* BuNH2 adsorbed on amorphous SiO2 with 4.1 Si-CH3 per nm², molecular adsorption, coverage 0.69 nm⁻²: ωB97M-V//r2SCAN+rVV10 (remark: not checked against measurements; one small patch, and a learned potential made the glass) adsorption energy (negative if bound) -0.67 eV
* HCOOH adsorbed on Si(100)-(2×1), with one H on each dimer atom, coverage 0.85 per nm², intact: RPBE-D3//r2SCAN+rVV10 (remark: not checked against measurements; at best metastable, as a reacted form is lower in r2SCAN+rVV10) adsorption energy (negative if bound) -0.22 eV